Calculations on Ba2In5Al3 [P-4m2] with PBEsol yield a formation energy of -0.34 eV/atom.

With r²SCAN, we obtain for helvite (Be3Mn4Si3O12S) (remark: not the ground state) a shear modulus (Hill average) of 46.96 GPa, a Young's modulus (Hill average) of 125.3 GPa, an elastic constant C11 of 175.9 GPa, an elastic constant C12 of 100.5 GPa, an elastic constant C44 of 54.36 GPa and a largest spin moment on one atom of 4.270 μB.

With LDA, we obtain for Al substituting for Si in W2Si [Fddd] (1 in 12) (remark: doubtful: it includes the strain energy of another functional's geometry) a substitution energy of 0.94 eV.

Calculations on the (11-20) surface plane of GaBNP [P3m1] (7.9 Å slab) with r2SCAN+D4 yield an electron affinity of 3.81 eV.

With r2SCAN+D3(BJ), we obtain for Ba3VO6 [Cmc21] a formation energy of -2.83 eV/atom.

Calculations on a neutral Zr-on-Nb antisite (Zr_{Nb}) in Zr3NbAl2C2 [P3m1] (32-atom supercell) with LDA yield a density of states within about 0.4 eV of the Fermi level of 0.418 states/eV per atom.

Calculations on Pd substituting for Pt (next to 4 Pt and 8 W) in WPt [Amm2] (1 in 18) with r2SCAN+rVV10 yield a substitution energy of 0.56 eV.

With BEEF-vdW, we obtain for a neutral Br monovacancy (V_{Br}) (site 1 of 3) in CsGaBr4 (cesium tetrabromogallate) [Pnma] (24-atom supercell) a net spin moment of the cell of 1.001 μB and a largest spin moment on one atom of 0.309 μB.